First-principles data

* Er₂SiO₄Se (Pbcm): r2SCAN meta-GGA electron mass (along a) 1.4 m_e, electron mass (along c) 1.4 m_e, electron mass (along b) 1.9 m_e